{"formula": "1T-stannic selenide", "sg": "P-3m1", "case": "atomically thin sheet, 3-layer slab", "xc": "PBE+D3(BJ)", "IP [eV]": 5.91}
{"formula": "InGaSeTe", "sg": "P3m1", "case": "sheet, 1 layer", "xc": "PBE+D3(BJ)", "energy of cleavage [J/m^2]": 0.31}
{"formula": "ordered SnSe0.25S1.75", "sg": "P3m1", "xc": "PBE+D3", "remark": "without LO-TO splitting", "maximum zone-center phonon frequency (no LO-TO splitting) [cm^-1]": 321}
{"formula": "ThAgPO", "sg": "P4/nmm", "case": "(100) surface, 9.9 Å film", "xc": "r2SCAN", "surface formation energy [J/m^2]": 1.52}
{"formula": "anhydrite (anhydrous calcium sulfate)", "case": "(001) slab, 3.5 Å thick film", "xc": "PBEsol", "theoretical smallest direct gap [eV]": 5.530}
{"formula": "Ta2Ga3 intermetallic", "sg": "P4/m", "xc": "PBE", "theoretical VBM–CBM gap [eV]": 0.00}
{"formula": "Ag4Cu4ZnCd3 intermetallic", "sg": "Pmm2", "xc": "PET-OMAD-S (machine-learned potential)", "ω_max(Γ) of the simulation cell [cm^-1]": 294.5}
{"formula": "NiCuAl3 intermetallic", "sg": "P3m1", "case": "(11-20) slab, 4.1 Å thick film", "xc": "LDA", "density of states N(E) averaged over approximately EF ± 0.2 eV [states/eV per atom]": 0.471}
{"formula": "Ga2BAs3", "sg": "Imm2", "xc": "r2SCAN", "theoretical VBM–CBM gap [eV]": 0.72}
{"formula": "lithium gallium aluminum oxide Li2GaAlO4", "sg": "C2/m", "case": "(010) slab, 7.1 Å thick film", "xc": "PBEsol", "theoretical smallest direct gap [eV]": 2.719}
{"formula": "orthorhombic dinickel silicide", "case": "(010) slab, 7.4 Å thick film", "xc": "PBEsol", "work function [eV]": 5.04, "experiment": "Ni2Si (Pnma): work function = 4.9 eV"}
{"formula": "ordered Hf0.75Ti0.25O2", "sg": "I-42m", "xc": "PBEsol", "static dielectric constant": 46.6}
{"formula": "WSSe", "case": "atomically thin sheet", "xc": "PBEsol", "remark": "doubtful", "electron affinity (EA) [eV]": 3.29}
{"formula": "BiSb3Se2Te4", "sg": "P1", "xc": "HSE06", "remark": "doubtful: the k-points may have missed a band edge, or a crossing of bands", "theoretical E_gap (HOMO-LUMO) [eV]": 0.196}
{"formula": "Ir3TeSe5", "sg": "Cm", "xc": "PET-OMat-S (machine-learned potential)", "modulus of rigidity (Hill average) [GPa]": 44.92, "E_VRH [GPa]": 115.6, "ω_max(Γ) of the simulation cell [cm^-1]": 237.4, "enthalpy of mixing ΔH_mix from the C2/m end members IrTe2 and IrSe2 [meV per atom]": -2.331, "ν_VRH": 0.286, "aggregate compressional wave velocity VP [km/s]": 3.931}
{"formula": "rutile magnesium difluoride", "sg": "P42/mnm", "case": "(001) slab, 6.2 Å thick film", "xc": "PBE0@PBE", "IP [eV]": 10.59}
{"formula": "Ga2Al2Sb3P", "sg": "P3m1", "xc": "PET-OMAD-S (machine-learned potential)", "elastic modulus C44 [GPa]": 24.24, "ω_max(Γ) of the simulation cell [cm^-1]": 344.2}
{"formula": "rock-salt lead monoselenide", "case": "(001) slab, 12.2 Å thick film", "xc": "PET-OMat-S (machine-learned potential)", "surface formation energy [J/m^2]": 0.13}
{"formula": "NiAs-type NiTe", "sg": "P63/mmc", "case": "(10-10) surface, 3.4 Å film", "xc": "PBEsol", "surface formation energy [J/m^2]": 0.63}
{"formula": "NbWS2Se2", "sg": "P3m1", "case": "Sb substituting for Nb, 1 in 4", "xc": "PET-OMat-S (machine-learned potential)", "remark": "doubtful: it includes the strain energy of another functional's geometry", "substitutional energy [eV]": 4.36}
{"formula": "Ge2Sb2Te5", "sg": "Cm", "xc": "r2SCAN", "a-axis lattice constant [Å]": 13.59, "b [Å]": 6.083, "unit-cell parameter c [Å]": 9.589, "density [g cm⁻³]": 5.958, "mean distance to the closest neighbouring atom [Å]": 2.816, "angle β between the conventional lattice vectors a and c [°]": 133.8, "experiment": "Ge2Sb2Te5 (phase not stated): density = 6.15 g/cm³ (approximate)"}
{"formula": "WGeSi", "sg": "Cm", "case": "Al on the Ge site (site 2 of 5), on 1 of 15 sublattice sites", "xc": "r2SCAN", "density of states N(E) averaged over approximately EF ± 0.4 eV [states/eV per atom]": 0.166}
{"formula": "ordered Ge0.5Si4.5C", "sg": "Pm", "case": "Ga on the Si site (site 3 of 9), on 1 of 18 sublattice sites", "xc": "PBEsol", "substitutional energy [eV]": -0.18}
{"formula": "TiIrSi2", "case": "(010) film, about 9 Å thick (on the ordered crystal's own axes), with Al for the outermost Si", "xc": "PBE", "work function [eV]": 4.24}
{"formula": "CoNi2Cu intermetallic", "sg": "P4mm", "xc": "PBE", "remark": "without LO-TO splitting", "maximum zone-center phonon frequency (no LO-TO splitting) [cm^-1]": 278}
{"formula": "RuNiGe2", "sg": "P21/m", "case": "(001) surface, 6.3 Å film", "xc": "r2SCAN", "density of states N(E) averaged over approximately EF ± 0.2 eV [states/eV per atom]": 0.464}
{"formula": "NbWCN", "sg": "P3m1", "case": "(11-20) slab, 8.7 Å thick film", "xc": "PET-OMat-S (machine-learned potential)", "surface formation energy [J/m^2]": 3.00}
{"formula": "calcium boride", "sg": "Pm-3m", "case": "(110) slab, 11.7 Å thick film", "xc": "rSCAN", "remark": "doubtful: it includes the strain energy of another functional's geometry", "surface formation energy [J/m^2]": 3.14}
{"formula": "gray As", "sg": "R-3m", "case": "sheet, 3 layers", "xc": "PBE+D3(BJ)", "remark": "doubtful", "work function [eV]": 4.31, "experiment": "As (R-3m): work function = 3.75 eV (photoelectric)"}
{"formula": "Fe2CoAu intermetallic", "sg": "Pmmm", "xc": "PET-OMat-S (machine-learned potential)", "modulus of rigidity (Hill average) [GPa]": 52.14, "E_VRH [GPa]": 136.4, "ν_VRH": 0.308, "aggregate compressional wave velocity VP [km/s]": 4.043, "speed of sound (shear waves, polycrystal) [km/s]": 2.127, "θD from elastic constants [K]": 299.3}
{"formula": "cadmium zinc oxide CdZn5O6", "sg": "P3m1", "case": "Cu on the Zn site (site 2 of 5), on 1 of 15 sublattice sites", "xc": "LDA", "remark": "doubtful", "net spin magnetisation per cell [Bohr magnetons]": 0.000, "largest local spin magnetic moment μ_spin [Bohr magnetons]": 0.000}
{"formula": "BiSb3Se3Te3", "sg": "Pm", "xc": "LAK", "remark": "doubtful: the gap is so narrow that the bands may be inverted", "direction-averaged hole mass mh (harmonic mean) [m₀]": 0.076}